Simulation summary

| Crystal | Symmetry | System | Method | Remark | Result |
|---|---|---|---|---|---|
| monoclinic AgSe$_4$Te(0 1 0) | No. 13 | 7.9 Å film | r2SCAN | - | work function 5.79 eV |
| monoclinic AsClCo$_2$O$_4$ | No. 11 | $\mathrm{Si_{As}}$, 1 in 4 | r2SCAN | - | substitution energy -3.88 eV |
| Fe2ZrO5 | Cmcm | neutral O vacancy (next to 2 Fe and 2 Zr), 48-atom cell | r2SCAN | doubtful: the run may have ended in a false, metastable or unconverged electronic or spin state | net spin moment of the cell 0.182 μB |
| orthorhombic CaIrLa | No. 62 | - | OFR2 | - | density of states within about 0.4 eV of the Fermi level 0.610 states/eV per atom |
| tetragonal As$_2$CaK$_2$Mg | No. 115 | $\mathrm{Si_{As}}$, 1 in 8 | PBEsol | - | substitution energy 2.58 eV |
| TiPdIn | P-62m | (10-10) surface, 4.4 Å film | PBEsol | - | work function 4.29 eV |
| monoclinic O$_9$Pb$_2$SrTi$_3$ | No. 6 | $\mathrm{Zr_{Ti}}$ (site 2 of 3), 1 in 6 | r²SCAN+SOC | doubtful: the cell isn't fully relaxed | substitution energy -0.73 eV |
| triclinic Cd$_2$Mg$_3$S$_4$Se$_2$Zn | No. 1 | - | r2SCAN | - | density 3.743 g/cm³; mean distance to the nearest neighbour 2.439 Å; lattice constant a 6.616 Å; lattice constant b 7.065 Å; lattice constant c 7.096 Å; mean distance from Mg to its 4 nearest neighbours 2.473 Å |
| tetragonal C$_4$NbTa$_2$W | No. 99 | - | PBEsol | - | bulk modulus 349 GPa |
| rhombohedral Mo$_4$NbRu$_2$Ti(11$\bar{2}$0) | No. 166 | 8.8 Å film | PBEsol | - | work function 4.66 eV |
| rhombohedral ordered Cd$_{0.2}$Hg$_{0.4}$Zn$_{0.4}$Se | No. 160 | - | PBEsol | - | bulk modulus 55 GPa |
| La6RuTe5 | C2/m | (100) surface, 11.0 Å film | SCAN+rVV10 | doubtful: it includes the strain energy of another functional's geometry | surface energy 0.93 J/m2 |
| As2SSe2 | R-3m | - | PBEsol+D3(BJ) | - | shear modulus (Hill average) 39.55 GPa; Young's modulus (Hill average) 97.17 GPa; elastic constant C11 138.1 GPa; elastic constant C12 31.93 GPa; elastic constant C13 36.91 GPa; elastic constant C33 71.87 GPa |
| orthorhombic Ge$_2$HfO$_8$Sn(1 0 0) | No. 65 | 9.7 Å film | HSE06 | - | electron affinity 6.35 eV |
| rhombohedral Hf$_6$NO(11$\bar{2}$0) | No. 148 | 11.0 Å film | r²SCAN+D3(BJ) | - | calculated band gap 0.00 eV |
| monoclinic Al$_4$Ga$_2$Ti$_9$ | No. 8 | - | PBEsol+DMFT | - | largest lasting moment of a d shell in the paramagnet 0.327 μB; largest instantaneous moment of a d shell 1.685 μB; mass enhancement of the quasiparticles 1.278 |
| orthorhombic Al$_8$Cu$_4$Zr | No. 71 | $\mathrm{V_{Al}}^{×}$ (site 3 of 4), 26-atom cell | r²SCAN+SOC | - | density of states within about 0.4 eV of the Fermi level 0.267 states/eV per atom |
| rhombohedral B$_4$GaP$_5$ | No. 160 | $\mathrm{V_{B}}^{×}$ (site 3 of 4), 40-atom cell | HSE06 | - | density of states within about 0.4 eV of the Fermi level 0.132 states/eV per atom |
| orthorhombic Pd$_3$Pt$_4$ | No. 71 | $\mathrm{V_{Pt}}^{×}$ (next to 5 Pd and 7 Pt), 35-atom cell, Pd-rich | r2SCAN | - | formation energy 0.97 eV |
| orthorhombic Rh$_4$SbSn$_3$Sr$_2$ | No. 21 | $\mathrm{Pb_{Sn}}$ (5-fold site), 1 in 9 | r²SCAN+SOC | doubtful: it includes the strain energy of another functional's geometry | substitution energy 0.73 eV |
| tetragonal potassium niobium oxide | - | $\mathrm{S_{O}}$ (next to 2 Nb), 1 in 24 | r2SCAN | - | substitution energy 4.21 eV |
| Y3PtAl3Si2 | P-62m | (10-10) surface, 17.8 Å film | PBEsol | - | density of states within about 0.2 eV of the Fermi level 0.344 states/eV per atom |
| K2MnCl4Br2 | I4/mmm | In substituting for Mn, 1 in 4 | r2SCAN | - | substitution energy 1.01 eV |
| Nb4Ir5Zn | P4/mmm | - | MACE-MPA-0 (machine-learned potential) | - | shear modulus (Hill average) 95.50 GPa; Young's modulus (Hill average) 252.8 GPa; elastic constant C11 396.6 GPa; elastic constant C12 138.8 GPa; elastic constant C13 184.4 GPa; elastic constant C33 343.6 GPa |